Computed values

- Ti6RuZn5 in Cmmm: r2SCAN meta-GGA DOS(E_F) 0.21 per eV per atom
- Nb3Al2C in P4132: r2SCAN meta-GGA DOS(E_F) 0.29 per eV per atom
- NbPd2Te3 in P21/m: r2SCAN+rVV10 DOS(E_F) 0.47 per eV per atom
- TbFe4Al8 in I4/mmm: r2SCAN meta-GGA DOS(E_F) 0.48 per eV per atom